Simulation summary

* MnFePt3Ni3 [P-4m2], Li substituting for Mn, 1 in 4: PBEsol energy of substitution -0.24 eV
* Mg4VO5 [I4/m], (001) surface, 8.5 Å film: N12-SX (remark: not the ground state) largest single-site spin moment (m_max) 2.621 μ_B
* GaSBr [Pmn2_1, #31], Al(Ga) defect, 1 of 8 replaced: M05-2X calculated widest band gap in the vicinity of the Fermi level 6.231 eV, calculated E_gap (HOMO-LUMO) 6.231 eV
* MgScPd4Ga2 [P4/mmm, #123]: PBEsol near-Fermi-level density of states (DOS, window half-width ≈ 0.4 eV) 0.468 states/eV per atom
* PtGaGe [F-43m], (110) surface, 8.4 Å film: HSE06 E_vac − EF 4.83 eV
* MnSn [P6/mmm, #191], (10-10) surface plane, 7.7 Å thick film: PBEsol+DMFT calculated band gap 0.00 eV
* nickel aluminate (NiAl2O4) [I4_1/amd, #141], Pd(Al) defect, 1 of 8 replaced: PBEsol+DMFT highest long-lived on-site d-electron moment in the paramagnetic (PM) phase 1.905 μ_B, largest equal-time local magnetic moment of any d shell 1.935 μ_B
* LaY3Ag2 [P4/mmm, #123]: PBEsol cell volume per atom 26.2 Å³/atom